We ran DFT (r2SCAN) on Ca₂HfP₃Pt₇ (I4̄m2) and found that its density of states within about 0.4 eV of the Fermi level is 0.312 states/eV per atom.
We ran hybrid DFT (HSE06) on Li substituting for Co in PtCoO2 (R-3m) (1 in 7) and found that its substitution energy is 0.57 eV.
We ran hybrid DFT (HSE06) on Cd on the In site in AsBiIn₂ (I4̄2d) (on 1 of 16 sublattice sites) and found that its largest spin moment on one atom is 0.056 μB.
When Se on the N site (site 3 of 3) in C₃N₆Y₂ (C2/m) (on 1 of 18 sublattice sites) is calculated with SOGGA, the net spin moment of the cell is 1 μB and the largest spin moment on one atom is 0.171 μB.
We ran HSE12 on a (100) film of CaPRu (thickness ≈ 12 Å, indices referred to the ordered cell, La substituted for the outermost Ca) and found that its work function is 2.69 eV.
We ran WC on O on the S site in a sheet of BiFS (O doping level: 25%) (remark: doubtful) and found that its electron affinity is 5.28 eV.
When the (100) surface plane of Al₄Ge₂La₂Ni (I4/mmm) (4.2 Å slab) is calculated with HISS+SOC, the theoretical band gap is 0.00 eV.
When the (100) surface plane of GeTiY (I4/mmm) (4.0 Å slab) is calculated with HSE12 (remark: doubtful: it includes the strain energy of another functional's geometry), the surface energy is 1.58 J/m².